First-principles data

crystal; symmetry; system; method; remark; result
CuAl2; I4/mcm, no. 140; Ru randomly substituted for Cu, Cu-site fraction 36%, overall site fraction 11.9/100, no phonons, direction-averaged; LDA + Kubo-Greenwood on PBEsol geometries; -; "electrical resistivity in the T → 0 limit 54.6 micro-ohm cm; ratio of residual resistivity ρ_0 to defect content 4.6 μΩ cm per % of sites"
zinc-blende GaP; -; cadmium–hydrogen complex (Cd(Ga)–H(i)), -1 charge state, S = 1/2, near-C3v symmetry; HSE; this charge is never the stable one; "sum of Cd atomic spin populations 0.17 electrons; sum of Ga atomic spin populations 0.28 electrons; sum of H atomic spin populations 0.18 electrons; sum of P atomic spin populations 0.38 electrons"
freestanding (001)-oriented Hf0.5Zr0.5O2 thin film 6 cation layers thick, cut from the ferroelectric orthorhombic Pca2_1 phase; -; polar axis c, Hf and Zr in alternate planes, 1×2 cell, with 2 × (OH⁻ added on the positive face and H⁺ added on the negative face), doped with 1 La for Hf and 1 F for O per 53 Å² cell, dopants in the middle layers; r2SCAN+rVV10; "not checked against measurements; includes a lasting rearrangement of the host; includes a rearrangement of a face; sensitive to the arrangement of H; its sign can depend on which middle layer the dopants took"; doping-induced shift of the vacuum level at the positive polar face relative to that at the negative polar face 0.35 eV
interstitial Zn in amorphous HfO2; -; E_F = E_CBM − E_g/2; DD-PBE0 on r2SCAN geometries; "not checked against measurements; a learned potential made the glass"; equilibrium charge state 2 e
interstitial H in amorphous In-Si oxide (In:Si = 5:1); -; Fermi level at the conduction band minimum, against ½H2; HISS; "a learned potential made the glass; not checked against measurements; some of its traps are shallow in r2SCAN, and may ionise in a larger cell"; site-to-site standard deviation of the formation energy in charge state -1 0.44 eV
isolated Au adatom at the A-type step (square microfacet) of Pd(111); -; -; transition-state theory on RPBE with PBEsol's prefactor; "the same calculation in r2SCAN+rVV10 missed its lab check on barriers; the slab's magnetism may be an artefact; the prefactor is assumed, and may be tenfold off"; "interlayer mass-transport rate per path, exchange mechanism, downward, at 25 °C 7200 s⁻¹; interlayer mass-transport rate per path, exchange mechanism, downward, at 100 °C 330000 s⁻¹; interlayer mass-transport rate per path, exchange mechanism, downward, at 250 °C 2.5e+07 s⁻¹; interlayer mass-transport rate per path, exchange mechanism, downward, at 400 °C 2.8e+08 s⁻¹"
amorphous InGaZnO4; -; "Zn atom (neighbours O at 1.94, 2.01 and 2.04 Å; H at 1.68 Å; nearest metal In at 2.94 Å; 1.68 Å from the defect) at an O vacancy holding one H (charge -1; as H on metal; the missing O was bonded to 3 In and 1 Zn; nearest metals In at 1.7 Å, Zn at 1.7 Å, In at 2.1 Å, In at 2.5 Å and Ga at 3.6 Å)"; r²SCAN; "not checked against measurements; a learned potential made the glass; it may ionize in a larger cell; metals trap two of the electrons, and in HSE06 such forms are almost never as stable as charge +1; without the cell's charged background, about 0.2 eV higher per unit of positive charge; with the core hole its sign may differ"; "initial-state chemical shift of the Zn 1s binding energy from its mean in the defect-free film 0.45 eV; Zn 1s binding energy shift without final-state effects, relative to the same atom in the absence of the defect 0.41 eV"
Si2CN4; Aea2; Er on C's site; HSE; "a charge may not be stable; the host's gap may be too narrow; not checked against measurements; 4f levels left out"; "(2+/1+) thermodynamic transition level above the valence band edge 1.70 eV; (2+/1+) thermodynamic transition level below the conduction band edge 4.08 eV; (1+/0) thermodynamic transition level above the valence band edge 1.87 eV; donor ionization energy (1+/0) 3.91 eV"
interstitial H in amorphous SnO2; -; charge -1, with H bonded to Sn at 1.83 Å, Sn at 1.84 Å, and 2.41 Å from the nearest O; r²SCAN; "a learned potential made the glass; this method's wavenumbers just missed their lab check"; "highest harmonic vibrational frequency of H 1699 1/cm; Bader net charge on hydrogen -0.40 e"
wurtzite GaN; P63mc; Ca on Ga's site next to interstitial H, charge 0, atom: N with 1 H at 1.02 Å, 3 Ga at 2.00 to 2.01 Å and 1 Ca at 2.28 Å, 1.0 Å from the defect; r2SCAN ΔSCF; such values missed their lab check; "N 1s core-level binding energy shift from the defect-free crystal 0.94 eV; N 1s initial-state CLS vs. defect-free bulk 0.55 eV; core-hole screening component of the nitrogen 1s XPS chemical shift vs. the defect-free crystal 0.39 eV"
cubic Y2O3; -; calcium–germanium complex (CaY–GeY), charge +2, spin 1, on the Y site with 6 O at a mean 2.28 Å and the Y site with 6 O at a mean 2.28 Å, about C1 symmetry, nucleus: O with 1 Ge at 1.78 Å, 2 Y at 2.46 to 2.64 Å and 1 Ca at 2.68 Å, 3.08 Å from the atom with the most spin; r2SCAN on HSE06 geometries; in a test radical the isotropic part was over 25% off the all-electron value; "¹⁷O hyperfine coupling (A_xx + A_yy + A_zz)/3 -5.22 MHz; ¹⁷O anisotropic HFCC A_aniso (A∥ = A_iso + 2A_aniso) -5.30 MHz"
(-111)-oriented monoclinic HfO2 after surface hydroxylation (2.3 × 10¹⁴ terminal and 2.3 × 10¹⁴ bridging OH groups/cm²); -; "P atom (in Cl2P; bonded to 2 Cl, and to O of the surface) of reacted PCl3 (split into Cl2P (on Hf and O) and Cl (on Hf)), adsorption density 0.76 nm⁻²"; r2SCAN ΔSCF on r2SCAN+rVV10 geometries; "its lab check passed, but had no case like this; other products may be lower"; P 2p3/2 core ionization energy (relative to the vacuum level of the surface with no adsorbate, calibrated using one experimental peak) 137.87 eV